When Cs₂CaSn₄ in #63 is calculated with the learned potential PET-MAD, at its own relaxed structure and not DFT's, the equilibrium volume predicted by a machine-learned interatomic potential is 47.71 Å³ per atom, the ML-potential energy of formation for structures optimised with the same potential is -0.352 eV per atom and the machine-learned force field energy above the hull of competing phases at MLFF-optimised geometries is 137 meV per atom. When CaMgSn₃S₈ in #160 is calculated with r2SCAN, the formation enthalpy is -0.91 eV per atom.